According to HSE06, TiNb2C2 [C2/c, monoclinic] (remark: doubtful: it includes the strain energy of another functional's geometry) has a formation energy from the elements of -0.77 eV atom⁻¹.